amorphous In-Zn oxide (In:Zn = 1:3), O atom (of a hydroxyl; neighbours Zn at 2.04 Å (which has 4 O), Zn at 2.14 Å (5 O), In at 2.21 Å (6 O); H at 1.015 Å; 1.01 Å from the defect) at interstitial H (charge -1; as a hydroxyl; nearest metals Zn at 2.3 Å, Zn at 2.5 Å, Zn at 2.7 Å, In at 2.7 Å and In at 2.7 Å)
functional: r²SCAN
remark: not checked against measurements; a learned potential made the glass; it may ionize in a larger cell; metals trap two of the electrons, and in HSE06 such forms are almost never as stable as charge +1; without the cell's charged background, about 0.2 eV higher per unit of positive charge; with the core hole its sign may differ
initial-state ΔBE(O 1s) vs. the O mean in the defect-free film: 0.33 eV
defect-induced initial-state shift in the O 1s binding energy of the same atom: 0.09 eV

pristine monoclinic HfO2(-111), surface O atom (bonded to H and 2 Hf; donating an H bond to I; 0.1 Å above the adsorbate-free surface's top heavy atom) beside reacted HI (split into I (on Hf) and H (on O)), adsorbate coverage of 0.76 per nm²
functional: r2SCAN on r2SCAN+rVV10 geometries
remark: other products may be lower
Bader effective charge of oxygen in the ground state: -1.32 e
Bader charge of O with the core hole (hole charge included): -0.83 e

zinc-blende GaAs, Pt-for-Ga substitution (Pt_Ga), charge +1, spin 1, about Cs symmetry, nucleus: Ga with 4 As at 2.44 to 2.47 Å, 4.04 Å from the atom with the most spin, mean of 3 alike
functional: r2SCAN on HSE06 geometries
remark: the ground state is unsure; sensitive to the k-mesh
net spin within the atom's Voronoi cell: 0.026 electrons

aqueous conversion of [Ce(NO2)(H2O)7]²⁺ (distorted capped square antiprismatic, doublet, ligand bound by 2 O) to [Ce(NO2)(H2O)8]²⁺ (tricapped trigonal prismatic, doublet, ligand bound by 1 N), balanced by liquid water; ligand, in any protonation state: nitrite
functional: ωB97M-V/SMD//B3LYP-D4 with no outer waters
remark: not checked against measurements
Gibbs energy change under standard-state conditions at 25 °C: 26.7 kJ/mol

CH3O on Ir(111) with 1.9 preadsorbed MeCp ligands per nm², periodic surface cell of 1.61 square nanometres
functional: rev-vdW-DF2
nearest surface Ir distance from adsorbate O: 2.02 angstrom
longest C-H bond length in the adsorbate: 1.12 angstrom
adsorbate C–O bond length: 1.40 angstrom

hafnon (HfSiO4), Si–vacancy complex (Si_Hf–V_Hf), charge 0, spin 1, about C1 symmetry, nucleus: Si with 4 O at 1.59 to 1.67 Å, part of the defect, 3.97 Å from the atom with the most spin
functional: r2SCAN on HSE06 geometries
net spin within the atom's Voronoi cell: 0.000 electrons

step H2* + I* → HI* + H* on Al/Sc-terminated Al3Sc(111) at a pre-existing I coverage of 6.0 per nm², periodic surface cell of 1.16 square nanometres
functional: rev-vdW-DF2
remark: not checked against measurements
surface reaction energy ΔE, each adsorbate in its own cell: 0.67 eV

indium gallium oxide (amorphous, 1 In per 1 Ga), Ga atom (neighbours O at 1.81, 1.89 and 1.91 Å; H at 1.61 Å; nearest metal In at 2.97 Å; 1.61 Å from the defect) at an O vacancy holding one H (charge -1; as H on metal; the missing O was bonded to 3 In and 1 Ga; nearest metals Ga at 1.9 Å, In at 2.4 Å, In at 2.6 Å, In at 2.7 Å and In at 3.1 Å)
functional: HSE06 on r2SCAN geometries
remark: such values missed their lab check; a learned potential made the glass; it may ionize in a larger cell; metals trap two of the electrons, and in HSE06 such forms are almost never as stable as charge +1; includes a lasting rearrangement of the glass
⁷¹Ga quadrupole coupling C_Q (eQV_zz/h): 31.6 MHz
EFG tensor asymmetry: 0.74

hydroxylated α-cristobalite SiO2(101) (single silanols, 4.9 OH/nm²), band of the bend of OH bonded to La and Si (the 3rd highest in wavenumber of 3 such; one mode per cell) at the reacting site after the step La-O-H* + HfCl4 → La-O-HfCl3* + HCl (earlier: LaCp3 binds at O-H and loses Cp as CpH, then H2O replaces the grafted group's Cp with OH, releasing CpH (twice)), slab model with a cell area of 1.6 nm²
functional: rev-vdW-DF2
remark: such values missed their lab check in r2SCAN+rVV10; the product may have lower forms
ω_harm: 764 cm^-1

hexagonal GaN, Al–Mn complex (Al_Ga–Mn_Ga), charge -1, spin 5/2, about C1 symmetry, nucleus: Ga with 4 N at 1.90 to 1.96 Å, 3.18 Å from the atom with the most spin
functional: HSE
remark: the isotropic part lacks core polarization
A_iso(⁶⁹Ga): 8.62 MHz
axial hyperfine coupling constant b of ⁶⁹Ga (with A∥ = a + 2b): 0.55 MHz

clean Cu(111) surface, I atom (bonded to C, and to 3 Cu of the surface) of intact adsorbed CF3I, adsorbate coverage of 1.14 per nm²
functional: r2SCAN+rVV10
I–C bond length: 2.32 angstrom
shortest I–Cu_surf bond distance: 2.67 angstrom
maximum I–Cu bond distance to the substrate: 2.94 angstrom
height along the surface normal, measured from the adsorbate-free slab's topmost heavy atom: 2.3 angstrom

SiO2/Si(001) stack stretched biaxially by 1.5%, Si vacancy (charge +1; spin moment 1 μB; 7.6 Å into the Si from the interface; nearest its centre are Si at 2.0 Å, Si at 2.1 Å and Si at 2.5 Å) in a stack
functional: PBEsol on HSE06 geometries
remark: atoms' shifts narrowly missed their lab check; one small model of the interface
initial-state Si 2p binding energy shift due to the defect, for a single atom 4.4 Å from the defect centre: 0.26 eV

trigonal Te, Si at an interstitial site (Si_i)
functional: HSE
remark: this charge state isn't settled
d_min(Si–Te), q = +4: 2.49 angstrom

Fe(NO)2⁻ formation from gaseous Fe(CO)(NO)2 by electron-induced dipolar dissociation with loss of CO⁺
functional: B2GP-PLYP-D3(BJ)//ωB97X-D3(BJ)
remark: not checked against measurements
thermodynamic threshold (T = 0 K): 13.06 eV

gaseous TiCl2(NEtMe), name: dichloro(ethylmethylamido)titanium
functional: binary-encounter-Bethe (BEB) theory on G0W0 levels//ωB97X-D3(BJ)
remark: not checked against measurements
total electron impact ionisation cross-section at 10 eV: 0.153 Å²
total electron impact ionisation cross-section at 12 eV: 0.671 Å²
total electron impact ionisation cross-section at 15 eV: 3.25 Å²
total electron impact ionisation cross-section at 20 eV: 8.22 Å²
total electron impact ionisation cross-section at 30 eV: 15.1 Å²
total electron impact ionisation cross-section at 50 eV: 20.6 Å²

the gas-phase reaction Sc(SiH3)3 → Sc(SiH3)2 + SiH3
functional: ωB97M-V//PBE0-D3(BJ)
remark: not checked against measurements; unsure, as CCSD(T) disagrees
Gibbs free energy change of the reaction at 700 K and 1 bar: 97 kJ/mol

intermediate in the aqueous cleavage of the Si-O bond of Si(OH)2-O in the ring Si(OH)2O(SiH2O)2 (a cluster model of strained SiO2) by HF with H3PO4, 3 further explicit waters, etchant at 1 mol/L, its parts already together, associative path; at this point: adduct
functional: B3LYP-D4/C-PCM
interatomic distance r(Si-O) for the bond to the departing group: 1.787 angstrom
length of the new Si-F bond: 1.730 angstrom
angle between the newly bound group and the leaving group at the reaction center: 174 degrees

amorphous InGaZnO4 of low density (5.24 g/cm³), Ga atom (bonded to 4 O; 3.85 Å from the defect) at interstitial H (charge +1; as a hydroxyl; nearest metals Ga at 2.4 Å, In at 2.6 Å, Zn at 2.7 Å, Ga at 2.9 Å and Zn at 3.4 Å)
functional: r²SCAN
remark: such values missed their lab check; a learned potential made the glass
⁷¹Ga quadrupole coupling C_Q (eQV_zz/h): 14.1 MHz
EFG tensor asymmetry: 0.55

indium zinc oxide (amorphous, 1 In per 2 Zn), O atom (bonded to 2 In and 2 Zn at 1.95 to 2.48 Å), quenched sample no. 6, free of defects
functional: r²SCAN
remark: such values missed their lab check; a learned potential made the glass
¹⁷O quadrupolar coupling constant C_Q: 2.07 MHz
EFG tensor asymmetry: 0.52

AlH2(CH3) on Al-terminated NiAl(100)
functional: rev-vdW-DF2
shortest adsorbate-surface Al-Al bond length: 2.78 angstrom
nearest surface Al distance from adsorbate H: 1.70 angstrom
adsorbate Al–C bond length: 1.97 angstrom
adsorbate C–H bond length: 1.10 angstrom
longest Al-H bond length in the adsorbate: 1.82 angstrom

Rh interstitial in a-HfAl2O5, q = -1, midgap Fermi level, mean over the most stable site in each supercell
functional: r²SCAN
remark: not checked against measurements; a learned potential made the glass; the glass settled further in some cells
formation energy in the Rh-rich limit (bulk Rh reference): 3.36 eV
dissolution energy with respect to a free Rh atom: -2.04 eV

aqueous conversion of [Cd(C2H3O2)(OH)(H2O)3] (distorted trigonal bipyramidal, singlet, ligand bound by 1 carboxyl O) to [Cd(C2H3O2)(OH)(H2O)2] (trigonal bipyramidal, singlet, ligand bound by 2 carboxyl O), balanced by liquid water; ligand, in any protonation state: acetate
functional: PBE0-D3(BJ)/SMD//B3LYP-D4 with no outer waters
remark: not checked against measurements
Gibbs energy change under standard-state conditions at 25 °C: -5.2 kJ/mol

cubic GaP, Hf-for-Ga substitution (Hf_Ga), charge -1, spin 1, about C3v symmetry, nucleus: Ga with 4 P at 2.34 to 2.37 Å, 3.88 Å from the atom with the most spin, mean of 3 alike
functional: PBEsol on HSE06 geometries
remark: the isotropic part lacks core polarization
A_iso(⁶⁹Ga): 105 MHz
axial hyperfine coupling constant b of ⁶⁹Ga (with A∥ = a + 2b): 1.43 MHz

CO on S's site in free-standing monolayer 1T-SnS2
functional: dielectric-dependent range-separated hybrid r2SCAN
remark: a charge is only barely stable; such values missed their lab check
ε(2-/-) − Ev: 3.55 eV
Ec − ε(2-/-): 0.04 eV
(-1/-2) charge transition level relative to the vacuum level: -4.48 eV

indium gallium oxide (amorphous, 1 In per 5 Ga), O atom (neighbours Ga at 1.87 Å (which has 5 O), Ga at 1.96 Å (5 O), Ga at 1.99 Å (5 O)), quenched, defect-free, sample ID 4, 1 eV broadening applied, energy calibrant: measured ZnO peak
functional: r2SCAN with half a core hole
remark: not checked against measurements; a learned potential made the glass
maximum cross-section σ_max of the 1st of 3 O K-edge absorption peaks: 1.36 Mb
oxygen K-edge photoabsorption cross section at peak 2 of 3: 1.09 Mb
O K-edge XANES peak cross-section (peak 3 of 3): 0.48 Mb

cubic C (#227), B_C at the 60° perfect dislocation, Burgers vector 1/2⟨110⟩, line along ⟨110⟩, glide plane (111), core structure: glide set, with a 5/7 ring and its core atoms paired along the line, one defect per 10.1 Å of line
functional: r²SCAN
remark: this method missed its lab check in Si
defect–dislocation interaction energy, attraction counted as positive, Fermi energy 0.06 eV above the valence band edge: 1.38 eV
defect–dislocation interaction energy, attraction counted as positive, Fermi energy 3.38 eV above the valence band edge: 1.38 eV

Si-I, Zn–Na complex (Zn_Si–Na_i), charge 0, spin 1/2, about Cs symmetry, nucleus: Zn with 4 Si at 2.29 to 2.71 Å and 1 Na at 2.50 Å, part of the defect, 2.71 Å from the atom with the most spin
functional: DD-PBE0 on HSE06 geometries
remark: probably depends on the cell's size
quadrupole coupling constant of ⁶⁷Zn: 36.9 MHz
net spin within the atom's Voronoi cell: 0.082 electrons

a free-standing (001) film of 6 cation layers cut from polar orthorhombic (Pca21) Hf0.5Zr0.5O2, polar axis c, Hf and Zr in alternate planes, with 2 H2O taken up on each face per 26 Å² cell, faces named by its polarization as cut
functional: PBEsol on r2SCAN+rVV10 geometries
remark: not checked against measurements; the film left that phase as it relaxed, and what it became depends on the search; sensitive to the arrangement of H
vacuum level on the side the polarization points toward minus that on the opposite side: -0.43 eV

clean (001) face of TiSi2 in the C54 structure, surface Ti atom (bonded to H and 8 Si, and to C of the adsorbate; level with the adsorbate-free surface's top heavy atom) beside intact adsorbed dicobalt hexacarbonyl tert-butylacetylene, adsorbate coverage of 0.64 per nm²
functional: r2SCAN ΔSCF on r2SCAN+rVV10 geometries
remark: its lab check passed, but had no case like this; the thin slab distorts; the surface is metastable, as it has a lower form; partly dissociated, with a bond stretched by over 18%; its calibration, in a metal, may not carry over
binding energy of the Ti 2p3/2 photoemission line (zero at the Fermi level, calibrated using one measured line): 453.75 eV

indium zinc oxide (amorphous, 1 In per 1 Zn), O atom (bonded to 2 In and 1 Zn; 3.63 Å from the defect) at an O vacancy holding two H (charge 0; as two H on metals; the missing O was bonded to 3 In; nearest metals In at 1.9 Å, In at 2.3 Å, In at 2.4 Å, Zn at 3.2 Å and Zn at 3.3 Å)
functional: LAK on r2SCAN geometries
remark: such values missed their lab check; a learned potential made the glass; includes a lasting rearrangement of the glass
¹⁷O quadrupolar coupling constant C_Q: 3.44 MHz

Ga vacancy near the Al2SiO5/GaN(0001) interface, d = 1.5 Å from interface 2 into GaN, (000-1) N-face of GaN abutting Al2SiO5, NN: 4 N
functional: r²SCAN
remark: one site in one model; the same calculation in HSE06 missed its lab check
Fermi level position above the GaN VBM where the stable charge state changes between -1 and -2: 1.52 eV

gaseous Al(O)Me, name: methyloxoaluminium
functional: binary-encounter-Bethe (BEB) theory on G0W0 levels//ωB97X-D3(BJ)
remark: not checked against measurements
total electron impact ionisation cross-section at 70 eV: 8.32 Å²
total electron impact ionisation cross-section at 100 eV: 8.05 Å²
total electron impact ionisation cross-section at 200 eV: 6.35 Å²
total electron impact ionisation cross-section at 500 eV: 3.71 Å²
total electron impact ionisation cross-section at 1000 eV: 2.24 Å²